Simulation summary

compound & space group & system & theory & result \\
\hline
GeSi5C2 & P3m1 & (11-20) surface, 6.7 Å film & DFT (r2SCAN) & average nearest-neighbor distance 1.987 angstrom; slab thickness d between the centres of the outermost atoms 6.555 angstrom; minimum nearest-neighbour distance 1.810 angstrom \\
ordered Hg0.4Zn0.6Se0.4S0.2Te0.4 & Cm & - & vdW-DF2 & computed E_gap 0.00 eV \\
Sr2ScO3F & P4/nmm & (100) surface, 8.0 Å film & r2SCAN+D3(BJ)-ATM & E_vac − E_CBM 0.98 eV \\
BaCa2Sn & Cmcm & (001) surface, 9.0 Å film & DFT-PBEsol & surface energy 0.62 J/m2 \\